Computed values

crystal, space group, case, theory, remark, A_iso(²⁹Si) [MHz], anisotropic ²⁹Si hyperfine constant b (A∥ = a + 2b) [MHz]
4H-SiC, P63mc, "Si on C's site next to interstitial C, 4H polytype, charge +1, spin 1/2, on the quasi-cubic site of C, about Cs symmetry, nucleus: Si with 4 C at 1.85 to 1.88 Å, 2.76 Å from the atom with the most spin, mean of 2 alike", HSE06 hybrid DFT, this charge is never the stable one; the isotropic part lacks core polarization, -89.7, -8.57
diamond cubic Si, -, "Liᵢ-Au_Si, charge +1, spin 3/2, about C3v symmetry, nucleus: Si with 3 Si at 2.34 Å and 1 Au at 2.42 Å, 2.42 Å from the atom with the most spin", r²SCAN on HSE06 geometries, the ground state is unsure; the isotropic part lacks core polarization, -12.7, -9.27